DFT results

Q: What does r2SCAN meta-GGA give for diffusion of the Al vacancy along the Σ3 (112)[1-10] symmetric tilt grain boundary in CsCl-type RuAl (remark: not checked against measurements; not relaxed in its magnetic state)?
A: The E_segr vs the same defect in bulk RuAl (<0 = bound) is -1.18 eV.

Q: What does DFT (PBEsol) give for diffusion of the Ru self-interstitial along the coincidence interface of RuAl(110) with Ta-terminated WC-type TaN(0001) (6:10 heterointerface supercell, azimuthal angle 24.7°, misfit strain of 1.6% and -0.5% accommodated in TaN) (remark: the same calculation in r2SCAN missed its lab check; an idealized interface)?
A: The E_segr vs the same defect in bulk RuAl (<0 = bound) is -1.77 eV.

Task: estimate the r2SCAN meta-GGA result for diffusion of the Al vacancy along the coincidence interface of RuAl(110) with Si-terminated 3C-SiC(111) (13:20 heterointerface supercell, azimuthal angle 16.1°, misfit strain of 0.8% and -1.3% accommodated in SiC) (remark: this method missed its lab check; an idealized interface; not relaxed in its magnetic state).
Answer: E_segr vs the same defect in bulk RuAl (<0 = bound) -1.42 eV

Q: What does r2SCAN meta-GGA give for diffusion of the Al vacancy along the coincidence interface of RuAl(110) with Ti(0001) (matched at 10:18 surface cells, rotated by 5.3°, Ti strained by -2.2% and -4.2%) (remark: this method missed its lab check; an idealized interface; metastable, as the host can rebuild around the defect; not relaxed in its magnetic state)?
A: The E_segr vs the same defect in bulk RuAl (<0 = bound) is -0.77 eV.

Q: What does r2SCAN meta-GGA give for diffusion of the Al self-interstitial along the coincidence interface of RuAl(110) with Ti-terminated TiN(111) (13:21 heterointerface supercell, azimuthal angle 11.3°, misfit strain of 1.7% and -1.2% accommodated in TiN) (remark: this method missed its lab check; an idealized interface; the defect's lowest form includes an antisite, and might come apart)?
A: The E_segr vs the same defect in bulk RuAl (<0 = bound) is -1.47 eV.